(100)-oriented AuCu₂NiSn₂ surface (C2/m, no. 12), 13.0 Å thick
functional: HSE06
density of states within about 0.2 eV of the Fermi level: 0.328 states/eV per atom

Mg₄Pt₅Al (P4/mmm, no. 123)
functional: r2SCAN
density of states within about 0.2 eV of the Fermi level: 0.259 states/eV per atom

HfPdIn (P-62m), (10-10) surface, 6.6 Å film
functional: PBEsol
density of states within about 0.2 eV of the Fermi level: 1.014 states/eV per atom

Nb₄Mn₅Al (P4/mmm, no. 123)
functional: r2SCAN
density of states within about 0.2 eV of the Fermi level: 0.572 states/eV per atom
spin polarisation near the Fermi level: -60.32 %
largest spin moment on one atom: 1.241 μB